Computed values

When K4ThS4 (C2/m) is calculated with DFT-r2SCAN, the enthalpy of formation is -1.71 eV atom⁻¹. We ran DFT-HSE06 on ZrTaV4 (Pmma) and found that its calculated energy band gap is 0.00 eV. When Fe3Co4 (I4/mmm) is calculated with DFT-r2SCAN, the net magnetic moment μ is 2.25 μ_B/atom. We ran PBEsol+D3(BJ) on C14H14Cl2HgN2O (P-1) (at 3 GPa) and found that its hole conductivity effective mass (directional harmonic mean) is 3.954 m0. When NiAg (Pmma) (spins alternating (100) planes) is calculated with DFT (LDA), the electronic DOS in a window of about ±0.4 eV centered on the Fermi energy is 1.728 states/eV per atom and the largest atomic spin magnetic moment is 0.000 Bohr magnetons. We ran DFT (LDA) on CoPd (Pmma) (at 20 GPa) and found that its electronic DOS in a window of about ±0.2 eV centered on the Fermi energy is 1.066 states/eV per atom, its Fermi velocity averaged over the Fermi surface is 2.760 10⁵ m/s, its spin polarization P close to the Fermi level is -74.69 % and its largest atomic spin magnetic moment is 1.747 Bohr magnetons. As measured, CoPd (phase not stated) at ambient pressure has an ordered moment of 1.97 μB (for Co, neutron diffraction). We ran DFT-r2SCAN on Ti4Mn3Fe (P4/mmm) (+3% biaxial strain in the (100) plane, other dimensions held) and found that its nearest-neighbor distance averaged over all atoms is 2.611 angstrom, its shortest Mn nearest-neighbour distance is 2.607 angstrom and its d_max from Mn to its first coordination shell is 2.620 angstrom. We ran r2SCAN+D3(BJ) on Bi4Se3 (R-3m) and found that its volume is 30.8 A^3/atom.